DFT results

## bare monoclinic HfO2(001), ordered monolayer of the thiol C18H38S (R-SH → RS* + H*, R = octadecyl, H* on a surface anion), 2.53 molecules per nm², 2 per cell
rev-vdW-DF2 results
remark: this kind of calculation missed its lab check; includes a rearrangement of the surface
film thickness from the topmost atom of the uncoated substrate to the topmost atom of the monolayer, ignoring hydrogen: 11.4 Å

## neutral Ti–O bond hydrolysis in Ti(OH)2F–OTi(OH)3 (TiO2 cluster model) in water, microsolvated by 3 additional waters, hydrolysis in pure water
B3LYP-D4/C-PCM results
remark: this method missed its lab check; the metal has fewer neighbors than in many solids, so may react far more easily than its film; the metal may hold too few waters; ωB97M-V's barriers on metals are below measured ones; forms with a further bridge, which can be much lower, were left out
free energy rise between the two structures that determine the ωB97M-V barrier (25 °C): 46.5 kJ/mol

## WF4 adsorbed on Si-terminated tetragonal WSi2(112)
RPBE//rev-vdW-DF2 results
remark: the same calculation in rev-vdW-DF2 missed its lab check; some starts fell apart, so it may be short-lived
adsorption energy E_ads (negative = bound): -1.76 eV
formation energy, ΔE_form, using solid W, HF gas and H2 gas as references: -1.55 eV

## amorphous SiO2 terminated with free OH groups at 1.4 per nm², etch step (*O)2SiF2 + HF(g) → (*O)SiF3 + *OH (HF breaking the Si-O back bond; once the site has reacted with 1 HF), at the Si atom initially bonded to two F (1.58, 1.58 Å) and two O (1.59, 1.60 Å), 1.60 Å bond cleaved, 1.45 nm² surface cell
RPBE//r2SCAN+rVV10 results
remark: r2SCAN+rVV10 missed its lab check on barriers; one patch of a glass that a learned potential made; one site of one small amorphous model; the surface is metastable, as it has a lower form
intrinsic activation barrier (referenced to the adsorbed reactants): 0.84 eV
barrier height relative to the separated reactants: 0.85 eV
Ea (reverse): 0.96 eV

## H/Si(100)-(2×1) at 1 ML coverage (one H on each dimerized Si), band of the symmetric Mo-Cl stretch of Cl bonded to Mo (mixed with the motion of the slab's own bonds; one mode per cell) at the reacting site after the step Si-H* + MoCl5 → Si-MoCl4* + HCl, A_cell = 1.2 nm²
r2SCAN+rVV10 results
remark: the product may have lower forms; less sure, as it couples to atoms that were held
harmonic frequency ω: 378 cm-1
harmonic wavenumber ν̃ of the deuterated analogue (D instead of H): 376 cm-1

## wurtzite AlN (P63mc), interstitial H, charge -1, no free-carrier scattering, averaged over directions
HSE06 (partly with r2SCAN force constants) + T-matrix and Boltzmann transport results
remark: the same calculation in r2SCAN missed its lab check on dopants that give free carriers; the defect's scattering is probably a little low
κL at 300 K with 1 × 10¹⁷ defects/cm³: 340 W/m-K
lattice component of the thermal conductivity at 300 K with 1 × 10¹⁸ defects per cm³: 339 W/m-K
lattice thermal conductivity (LTC) with 1 × 10^19 defects/cm^3 at T = 300 K: 328 W/m-K
phononic thermal conductivity at 300 K with 1 × 10²⁰ defects per cubic centimeter: 262 W/m-K
phonon thermal conductivity at 300 K and a defect density of 1 × 10²¹ cm⁻³: 124 W/m-K

## gaseous CHFI2, name: fluorodiiodomethane
ωB97X-D3(BJ) results
I–C–I angle: 112 °

## In-Ga-Zn oxide (amorphous, 2:2:1 metal atomic ratio), O atom (of a hydroxyl; neighbours In at 2.22 Å (which has 5 O), In at 2.28 Å (6 O), In at 2.42 Å (5 O); H at 0.973 Å; 0.97 Å from the defect) at interstitial H (charge +1; as a hydroxyl; nearest metals In at 2.6 Å, In at 2.8 Å, In at 2.9 Å, In at 3.0 Å and Ga at 3.1 Å)
LAK with a full core hole on r2SCAN geometries results
remark: such values missed their lab check; a learned potential made the glass
ΔE_onset (O K-edge XAS, relative to the same atom without the defect): 2.14 eV
shift of the intensity-weighted mean energy of the O K-edge absorption vs. the same atom with the defect absent: 0.81 eV

## bare ruthenium(0001), reaction RuO4 → RuO3* + O* at a full inhibitor layer of ethanethiol (bound by EtSH → C2H5S* + ½ H2; 6.3 per nm²), less one molecule per cell,, slab cell with a surface area of 1.57 nm²
r2SCAN+rVV10 results
remark: an unconfirmed saddle; the inhibitors move aside, over an unknown barrier
shorter reacting Ru-O distance at the transition state: 1.86 Å
max of the two reacting Ru-O distances at the TS: 2.70 Å
distance between the two reacting ruthenium atoms at the transition state: 3.02 Å

## GaN, point defect Si_i, defects of charge +4 at 1 × 10²⁰ cm⁻³, no scattering by free electrons or holes
r2SCAN + T-matrix and Boltzmann transport results
remark: this method missed its lab check on dopants that give free carriers; the defect's scattering is probably a little low
average rate of phonon scattering by defects at 1 THz: 0.19 ns⁻¹
average rate of phonon scattering by defects at 1.5 THz: 1.4 ns⁻¹
average rate of phonon scattering by defects at 2 THz: 12 ns⁻¹
average rate of phonon scattering by defects at 3 THz: 130 ns⁻¹
average rate of phonon scattering by defects at 4 THz: 140 ns⁻¹
average rate of phonon scattering by defects at 6 THz: 170 ns⁻¹

## ScOs2 (P6_3/mmc, hexagonal), r2SCAN-relaxed structure
HSE06 + Boltzmann transport with a constant relaxation time results
remark: the same calculation in r2SCAN missed its lab check on Hall coefficients for a constant mean free path; a component's sign depends on the scattering that is assumed; so anisotropic that a polycrystal's value can lie far from the mean
ordinary Hall coefficient R0 at 295 K in a weak field parallel to a (negative for electron-like carriers): 0.325 ×10⁻¹⁰ m³/C
ordinary weak-field Hall coefficient at 295 K with the field along the c axis (negative for electron-like carriers): 1.06 ×10⁻¹⁰ m³/C
orientationally averaged weak-field ordinary Hall coefficient at 295 K: 0.569 ×10⁻¹⁰ m³/C

## rutile SnO2, nearest-neighbor H_i–In_Sn pair, charge 0, atom: O with 1 H at 0.98 Å, 2 Sn at 2.15 to 2.17 Å and 1 In at 2.29 Å, 1.0 Å from the defect
PBEsol ΔSCF on r2SCAN geometries results
remark: such values missed their lab check
O 1s XPS chemical shift relative to the defect-free host: 1.82 eV

## gas-phase reaction Zn(NMe2)(OiPr) → Zn(OiPr) + NMe2
a collision-limit estimate on ωB97M-V//PBE0-D3(BJ) results
remark: not checked against measurements
log10 of an upper bound on the high-pressure rate constant in s⁻¹ at 200 °C: -12.0
log10 of an upper bound on the high-pressure rate constant in s⁻¹ at 300 °C: -6.6
log10 of an upper bound on the high-pressure rate constant in s⁻¹ at 400 °C: -2.8

## fluorine–bromine neutral-atom pair in isolation, pair energy minus the sum of the isolated-atom energies, lowest state found
scalar-relativistic PBE0 results
remark: not checked against measurements
interatomic potential energy U(r) at r = 1.6 Å: -2.231 eV

## WF6 on fluorinated monoclinic ZrO2(-111) with 18.0 F/nm², molecular adsorption, coverage 0.75 nm⁻²
r2SCAN+rVV10 results
remark: the surface is metastable, as it has a lower form
Bader net charge on the adsorbed molecule or its fragments: 0.02 e
adsorption-induced vacuum level shift: -0.56 eV

## gaseous SnF3(OH), name: trifluoro(hydroxo)tin
B2GP-PLYP-D3(BJ)//ωB97X-D3(BJ) results
remark: not checked against measurements
vertical IP: 13.21 eV
first adiabatic ionization energy: 12.13 eV
electron affinity at the fixed neutral geometry: 1.14 eV
adiabatic EA: 2.08 eV
vertical photodetachment energy of the anion: 3.73 eV

## gas-phase dissociation CF2=CFCH=CH2⁻ → CH2CHCCF2⁻ + F, parent molecule: 1,1,2-trifluoro-1,3-butadiene
ωB97M-V//ωB97X-D3(BJ) results
remark: not checked against measurements
dissociation energy at 0 K: 3.11 eV

## β-Si3N4, nearest-neighbor P_Si–C_Si pair, charge +1, Cs symmetry, local vibrational mode: the highest of 5, mainly a stretch of N-C
HSE06 at r2SCAN's lattice results
harmonic frequency ω: 1312 cm-1

## reaction Cu(dmap)* + O* → Cu(CH3N(CH3)CH2C(CH3)O)* + OH* on Cu(111), dmap: 1-dimethylamino-2-propoxide
harmonic transition-state theory on r2SCAN+rVV10//rev-vdW-DF2 results
remark: the same calculation in rev-vdW-DF2 missed its lab check on barriers
log10(kf/s⁻¹) at 200 °C, per site at unit coverages: 2.0
log10(kf/s⁻¹) at 300 °C, per site at unit coverages: 4.0
log10(kf/s⁻¹) at 400 °C, per site at unit coverages: 5.4
log10 kb (s⁻¹ per site, unit coverages) at 300 °C: 1.3

## H2O2 on TiN(111) with surface NH groups at full coverage in the next nitrogen lattice positions, molecular adsorption, coverage 1.08 nm⁻²
rev-vdW-DF2 results
remark: not checked against measurements; an idealized termination; at best metastable, as a reacted form is lower in r2SCAN+rVV10
adsorption energy (negative if bound): -0.41 eV

## a-In-Ga-O (cation ratio In:Ga = 3:1), O atom (bonded to 3 In at 2.05 to 2.13 Å), undefected host, quenched structure no. 4
r2SCAN with semicore states results
remark: such values missed their lab check; a learned potential made the glass
C_Q (e²qQ/h) of ¹⁷O: 5.64 MHz

## MeOH adsorbed on 4H-SiC(0001), with one OH on each top Si atom, coverage 1.02 per nm², intact
ωB97M-V//r2SCAN+rVV10 results
remark: not checked against measurements; an idealized termination
adsorption energy (negative if bound): -0.47 eV

## an O vacancy in amorphous In-Ga oxide (In:Ga = 1:1), 180-atom sample no. 7, Fermi level at the conduction band minimum, against ½O2
HISS results
remark: a learned potential made the glass; not checked against measurements; corrected for the glass's own relaxation
ΔEf(min) + ΔEm(long-range) for charge state +2: 4.46 eV

## thermal atomic layer deposition of Rh on Rh(211) using Rh(CH2CHCH2)3, O2 and H2, pulsed in that order, doses: 10 Pa for 2 s then 100 Pa for 10 s then 100 Pa for 10 s, with 5 s purges
a mean-field microkinetic model on optB88-vdW//rev-vdW-DF2 (worse than guessing on published processes) results
remark: this model missed its lab check; every site acts as a step edge in the model; the precursor already loosens a ligand as it lands; the model has no sink for the precursor's carbon, so any that stays limits growth; saturation is unsure, as dense layers rebuild the surface; self-limited growth
net areal density of Rh atoms added per cycle at 100 °C: 0.90 atoms/nm²
net areal density of Rh atoms added per cycle at 300 °C: 1.9 atoms/nm²
net areal density of Rh atoms added per cycle at 400 °C: 1.8 atoms/nm²

## polar orthorhombic (Pca21) Hf0.5Zr0.5O2 with La on 6.25% of the cation sites and F on 3.12% of the anion sites, fully relaxed, one Hf15Zr15La2O62F2 SQS, lowest unconstrained polarization switching pathway found for 32 f.u.
r2SCAN+rVV10 results
remark: not checked against measurements; the saddle is unconfirmed
ferroelectric switching barrier: 43.4 meV per formula unit

## gaseous GeMe3(OAc), name: (acetato)trimethylgermane
ωB97M-V//ωB97X-D3(BJ) results
oxygen 2p content of the orbital vacated by vertical electron removal: 86 %
carbon 2p content of the orbital vacated by vertical electron removal: 9 %
root-mean-square orbital radius r_rms of the electron removed by vertical ionization: 1.4 Å

## magnesium–tungsten neutral-atom pair in isolation, lowest unrestricted SCF solution located
scalar-relativistic r2SCAN results
expectation value of the S² operator with the atoms 0.25 Å apart: 2.02
expectation value of the S² operator with the atoms 0.3 Å apart: 2.03
expectation value of the S² operator with the atoms 0.35 Å apart: 2.02
expectation value of the S² operator with the atoms 0.4 Å apart: 2.02
expectation value of the S² operator with the atoms 0.45 Å apart: 2.04
expectation value of the S² operator with the atoms 0.5 Å apart: 6.00

## a-HfO2/a-SiO2 interface with a nearby oxygen vacancy, 5.4 Å into the amorphous SiO2 from interface 1, total charge 0, reaction: Si-Si + H2 → Si-H + H-Si
RPBE results
remark: one path at one site in one model; not checked against measurements
initial-state energy relative to the isolated neutral site and gas-phase H2: 0.05 eV
ETS relative to neutral site + H2(g): 3.58 eV

## gas-phase dissociative electron attachment e⁻ + Si(NHMe) → Si + NHMe⁻
B2GP-PLYP-D3(BJ)//ωB97X-D3(BJ) results
remark: not checked against measurements
thermochemical onset at 0 K: 3.79 eV

## gas-phase reaction Rh(MeCp)(C2H4)2 → Rh(C2H4)2 + MeCp
CCSD(T)//PBE0-D3(BJ) results
remark: not checked against measurements
ΔH_diss(298 K) of the bond: 366.5 kJ/mol

## [SbF(OH)2(H2O)] dissolved in water, sawhorse geometry, spin singlet
ωB97M-V/SMD//B3LYP-D4 with 12 explicit outer waters results
sum of IAO charges on the outer-shell water molecules: 0.00 e

## amorphous Al2O3 surface bearing 7.2 OH groups per nm², reaction O-H* + MoCl5 → O-MoCl4* + HCl at a full inhibitor layer of phenol (bound by phenol + OH* → C6H5O* + H2O; 3.6 per nm²), less one molecule per cell,, in-plane cell area 1.11 nm², pressure of the gas 10 Pa
transition-state theory on HSE06-D3(BJ)//r2SCAN+rVV10 results
remark: not checked against measurements; one patch of a glass that a learned potential made; the slab has a lower form; with estimated vibrations
log10 of the rate constant from the adsorbed state in s⁻¹ at 400 °C: 4.7